DFT results

At the GGA-PBE level, cubic ordered Ga0.75In0.25N [P-43m] shows an energy of formation of -0.40 eV/atom.

According to GGA-PBEsol, tetragonal CaO4ScY [I4mm] (remark: doubtful: it includes the strain energy of another functional's geometry) has an energy of formation of -3.41 eV/atom.

At the GGA-PBEsol level, VW3Ge2Si6 [Cm] shows an energy of formation of -0.36 eV/atom.

At the rVV10 level, orthorhombic CoSiTi [Pnma] shows an energy of formation of -0.73 eV/atom.

At the r2SCAN+D3(BJ) level, MgSiN2 [P-6m2] (remark: doubtful) shows an energy of formation of 0.35 eV/atom.

According to r2SCAN meta-GGA, monoclinic ordered Hf0.5Zr0.5O2 [P2_1/c] (remark: doubtful: it includes the strain energy of another functional's geometry) has an energy of formation of -3.82 eV/atom.

At the r2SCAN+D3(BJ)-ATM level, hexagonal GaS [P6_3/mmc] shows an energy of formation of -0.45 eV/atom. Experimentally, GaS (hexagonal, P63/mmc) has a formation enthalpy of -209.2 kJ/mol, or -1.084 eV/atom (298 K).

According to GGA-PBEsol, Li2FeO3 [Cmc21] has an energy of formation of -1.65 eV/atom.